Calculated properties

Within r²SCAN, Pb₅Ge₃O₈ [Cm, monoclinic] is found to have a conduction-band effective mass of 0.61 m₀.
Within GGA-PBEsol, GaAl₃BP₅ [R3m, rhombohedral] is found to have a conduction-band effective mass of 0.22 m₀.
Within HSE, LiZnCdGaSe₄ [I4̄, tetragonal] (biaxially strained by +2.25% in the (110) plane) is found to have a conduction-band effective mass of 0.17 m₀.
C7H5NO5 [P-1] was studied in rVV10 (remark: doubtful: the cell isn't fully relaxed), where its conduction-band effective mass equals 3.39 m₀.
C₆H₄ClN₃ [P1̄, triclinic] (under an applied pressure of 1 GPa) was studied in optPBE-vdW (remark: doubtful), where its conduction-band effective mass equals 3.59 m₀.
Within SCAN, CsRb₂AsO₄ [I4̄2m, tetragonal] is found to have a conduction-band effective mass of 0.42 m₀.
Within GLLB-SC, TiS₃ (titanium trisulfide) [P2₁/m, monoclinic] (applied [010]–[001] shear of +3%) is found to have a conduction-band effective mass of 0.77 m₀.
Within HSE, Pb₅HgS₆ [C2/m, monoclinic] (biaxially strained by -1.6% in the (001) plane) is found to have a conduction-band effective mass of 0.22 m₀.